First-principles data

Task: estimate the DFT-LDA result for WVAs<sub>8</sub> (space group C2) (remark: doubtful: it includes the strain energy of another functional's geometry).
Answer: ΔH<sub>mix</sub> relative to WAs<sub>4</sub> (C2/c) and VAs<sub>4</sub> (C2/c) -5.515 meV/atom

Q: What does DFT-LDA give for a sheet of Zr2TiSn2Se10 (space group C2/m) (2 layers)?
A: The EA is 5.71 eV.

Q: What does HSE06 hybrid DFT give for Pd<sub>3</sub>BaGe (space group Imma)?
A: The density of states within about 0.4 eV of the Fermi energy is 0.353 states/eV per atom.

Q: What does r2SCAN meta-GGA give for ordered Sn<sub>0.125</sub>Ge<sub>0.875</sub> (space group Pm)?
A: The unit-cell edge length a is 7.088 Å, the b is 4.086 Å and the c-axis length is 13.43 Å.